Computed values

When tetragonal Ti2NbMg [P4/mmm] (constrained to the Ti2NbIn lattice) is calculated with DFT-PBEsol, the theoretical bandgap energy is 0.0 eV.

We ran DFT-PBEsol on rhombohedral In2Ga5As7 [R3m] and found that its lowest zone-centre optic mode frequency (negative when imaginary) is 29.51 cm^-1, its mean phonon thermal conductivity κph at a temperature of 300 K is 15.10 W/(m·K), its in-plane (⊥ c) lattice thermal conductivity at 300 K is 17.00 W/(m·K), its c-axis κ_lat at 300 K is 11.31 W/(m·K) and its isotopically pure lattice thermal conductivity κ_pure at 300 K, averaged over x, y and z is 15.23 W/(m·K).